Simulation summary

[r2SCAN+rVV10] Pb3CuO4 (#42): hole mass (harmonic mean over directions) = 3.434 m_e, largest spin moment on one atom = 0.552 μB